Simulation summary

[DD-RSH-CAM] Li4SeO5 (C2/c, No. 15), vacancy on the oxygen sublattice (V_O), at (0.18, 0.33, 0.66), Wyckoff 8f (remark: further charges may be stable): transition level above valence band (+2/0) = 4.52 eV, transition level below conduction band (+2/0) = 2.97 eV
[r²SCAN+U] orthorhombic Nb2Ni4O9 (Pbcn, No. 60), (101) surface, terminated by O (out of 5 O), with O, Ni, 4 O (out of 5 O), Nb, Ni, Ni2Nb, 6 O, Ni2Nb, Ni, Nb and 5 O beneath, from the bulk band edges: electron affinity = 4.2 eV